Computed values

Sb6CrP2O16 (C2, #5) by DFT (r2SCAN) => maximum local spin moment 2.760 Bohr magnetons
VHfTaO6 (vanadium hafnium tantalum oxide) (P42nm, #102) by LAK => maximum local spin moment 1.835 Bohr magnetons
BaFeRhO6 (barium iron rhodium oxide) (P312, #149) by hybrid DFT (HSE06) (remark: doubtful) => maximum local spin moment 2.732 Bohr magnetons
PbVO2H (P4/mmm, #123) by PBEsol+U => maximum local spin moment 1.852 Bohr magnetons